transition-state theory on HSE06-D3(BJ)//r2SCAN+rVV10 gives the reaction O-H* + AlCl3 → O-AlCl2* + HCl (first ligand exchange) on OH/H-terminated Si(100)-(2×1) (one of each per dimer, all OH on the same side of the dimer row) (slab area 1.18 nm² per cell) (remark: r2SCAN+rVV10 missed its lab check on barriers) a common logarithm of the rate coefficient in s⁻¹ for reaction from the adsorbed state at T = 100 °C of 0.5, a common logarithm of the rate coefficient in s⁻¹ for reaction from the adsorbed state at T = 200 °C of 3.0, a common logarithm of the rate coefficient in s⁻¹ for reaction from the adsorbed state at T = 300 °C of 4.7 and a common logarithm of the rate coefficient in s⁻¹ for reaction from the adsorbed state at T = 400 °C of 5.9. transition-state theory on ωB97M-V//r2SCAN+rVV10 gives the reaction O-H* + AlMe3 → O-AlMe2* + CH4 (first ligand exchange) on hydroxylated m-HfO2(-111) with 2.3 terminal and 2.3 bridging OH groups per nm² (periodic surface cell, 1.31 nm²) (remark: r2SCAN+rVV10 missed its lab check on barriers) a log10 of the rate coefficient in s⁻¹ for crossing the barrier out of the adsorbed state at 100 °C of 4.9, a log10 of the rate coefficient in s⁻¹ for crossing the barrier out of the adsorbed state at 200 °C of 6.7, a log10 of the rate coefficient in s⁻¹ for crossing the barrier out of the adsorbed state at 300 °C of 7.9 and a log10 of the rate coefficient in s⁻¹ for crossing the barrier out of the adsorbed state at 400 °C of 8.7. transition-state theory on rev-vdW-DF2//r2SCAN+rVV10 predicts that the etch step (*Si)2GeF2 + HF(g) + H2O(g) → (*Si)GeF3 + *SiH + H2O(g) (HF breaking the Ge-Si back bond, with H2O as the proton's relay; once the site has reacted with 1 HF) on H-terminated Si0.5Ge0.5(100)-(2×1) surface with one H per dimer atom (initial Ge site coordination: 2 F at 1.74/1.76 Å + 2 Si at 2.39/2.39 Å, A_cell = 1.22 nm²) (remark: r2SCAN+rVV10 missed its lab check on barriers; a lower path may exist; one random arrangement of the alloy) has a log10 of the unimolecular rate constant in s⁻¹ at 25 °C, adsorbed state to transition state of -16.1, a log10 of the unimolecular rate constant in s⁻¹ at 250 °C, adsorbed state to transition state of -4.1 and a log10 of the unimolecular rate constant in s⁻¹ at 600 °C, adsorbed state to transition state of 2.3. transition-state theory on r2SCAN+rVV10 predicts that the etch step (*N)2(*NH)Si(OCH3) + HF(g) + H2O(g) → (*N)2SiF(OCH3)···*NH2 + H2O(g) (HF adding across the Si-N back bond (to *NH), with H2O as the proton's relay) on NH2/NH-terminated β-Si3N4(0001) (6.0 NH2/nm², 6.0 NH/nm²) (supercell cross-section 1.50 nm²) (remark: this method missed its lab check on barriers; the products lie above the transition state) has a common logarithm of the rate coefficient in s⁻¹ for crossing the barrier from the adsorbed state at 25 °C of -7.1, a common logarithm of the rate coefficient in s⁻¹ for crossing the barrier from the adsorbed state at 250 °C of 1.1 and a common logarithm of the rate coefficient in s⁻¹ for crossing the barrier from the adsorbed state at 600 °C of 5.5. transition-state theory on HSE06-D3(BJ)//r2SCAN+rVV10 predicts that the etch step (*O)3Si(OH) + HF(g) + HF(g) → (*O)3SiF + HF(g) + H2O(g) (HF replacing OH, with a second HF as the proton's relay) on amorphous SiO2 terminated with free OH groups at 1.4 per nm² (scission of the 1.62 Å bond at the Si with starting Si-O bonds of 1.62, 1.64, 1.64 and 1.66 Å, in-plane cell area 1.45 nm²) (remark: r2SCAN+rVV10 missed its lab check on barriers; one patch of a glass that a learned potential made; one site of one small amorphous model; other bonds change too; the surface is metastable, as it has a lower form) has a common logarithm of the rate coefficient in s⁻¹ for crossing the barrier from the adsorbed state at 25 °C of 0.9, a common logarithm of the rate coefficient in s⁻¹ for crossing the barrier from the adsorbed state at 250 °C of 5.3 and a common logarithm of the rate coefficient in s⁻¹ for crossing the barrier from the adsorbed state at 600 °C of 7.6. transition-state theory on HSE06-D3(BJ)//r2SCAN+rVV10 gives the reaction SiH3CH3(g) → SiH2CH3* + H* (dissociative adsorption; SiH2CH3 goes to the C atom and H to the Si atom) at the two atoms of one dimer (bare Si and bare C) on 2×1-reconstructed clean Si(001) (periodic surface cell, 2.36 nm²) (remark: r2SCAN+rVV10 missed its lab check on barriers) a log10 of the rate coefficient in s⁻¹ for crossing the barrier out of the adsorbed state at 1000 °C of 11.6. transition-state theory on HSE06-D3(BJ)//r2SCAN+rVV10 gives the reaction O-AlMe(OiPr)* + O3 → O-Al(OiPr)(OOOMe)* (oxidant's insertion; following O-H* + AlMe2(OiPr) → O-AlMe(OiPr)* + CH4; the grafted Al is bonded to one O and one OH of the surface) on hydroxylated α-Al2O3(0001) with 15.3 bridging OH/nm² (periodic surface cell, 1.37 nm²) (remark: not checked against measurements; a barrierless path may exist; a higher saddle may lie on the way; a lower path may exist; one determinant describes ozone poorly; the saddle covers only a later part of the step; the saddle may be that of another motion) a log10(k/s⁻¹) from the start of the reaction path at 100 °C of 10.0, a log10(k/s⁻¹) from the start of the reaction path at 200 °C of 10.5, a log10(k/s⁻¹) from the start of the reaction path at 300 °C of 10.8 and a log10(k/s⁻¹) from the start of the reaction path at 400 °C of 11.0.